{"compound": "BiInTe(0001) slab", "space_group": "P-3m1", "method": "r2SCAN+rVV10", "specific surface energy [J m-2]": 0.15}
{"compound": "AgMgGaTe3(010) slab", "space_group": "Cm", "method": "DFT (r2SCAN)", "specific surface energy [J m-2]": 0.28}
{"compound": "CaNiC2(102) slab", "space_group": "Amm2", "system": "spin-restricted", "method": "DFT (r2SCAN)", "specific surface energy [J m-2]": 1.18}
{"compound": "Cr3NbS8(12-32) slab", "space_group": "R-3m", "method": "DFT (r2SCAN)", "specific surface energy [J m-2]": 0.43}
{"compound": "Fe5Ga2Si(100) slab", "space_group": "C2/m", "method": "DFT (r2SCAN)", "specific surface energy [J m-2]": 1.55}
{"compound": "CuIn3P2Te2(001) slab", "space_group": "P-4m2", "method": "r2SCAN+rVV10", "specific surface energy [J m-2]": 0.42}
{"compound": "sodium wolframate (Na2WO4)", "space_group": "Fd-3m", "system": "(100)-oriented surface", "method": "DFT (r2SCAN)", "remark": "may be polar", "specific surface energy [J m-2]": 1.40}
{"compound": "Ba2AgInO4(210) slab", "space_group": "P4/mmm", "method": "DFT (r2SCAN)", "specific surface energy [J m-2]": 0.83}